Computed values

With PBEsol ΔSCF on r2SCAN+rVV10 geometries, we obtain for a surface Si atom (bonded to 3 Si, and to Si of the adsorbate; 0.3 Å below the adsorbate-free surface's top heavy atom) beside reacted SiH3(NiPr2) (split into C6H16NSi (on Si) and H (on Si)) on clean (100) surface of silicon with p(2×2) ordering of buckled dimers (coverage 0.85 per nm²) (remark: its lab check passed, but had no case like this; other products may be lower) a BE(Si 2p3/2) relative to E_vac of the surface prior to adsorption (single-line experimental calibration) of 104.55 eV and a ΔBE(Si 2p3/2) vs. the substrate peak of 0.21 eV.
Calculations on a surface Si atom (bonded to 3 O, and to F of the adsorbate; 1.5 Å below the adsorbate-free surface's top heavy atom) beside reacted SiF4 (split into F3Si (on O) and F (on Si)) on dried non-crystalline SiO2 with strained, surface-exposed Si and free OH at an areal density of 1.4 nm⁻² (coverage 0.69 per nm²) with PBEsol ΔSCF on r2SCAN+rVV10 geometries (remark: its lab check passed, but had no case like this; one small patch, and a learned potential made the glass; the surface is metastable, as it has a lower form; other products may be lower) yield a BE(Si 2p3/2) relative to E_vac of the surface prior to adsorption (single-line experimental calibration) of 109.12 eV and a ΔBE(Si 2p3/2) vs. the substrate peak of 0.55 eV.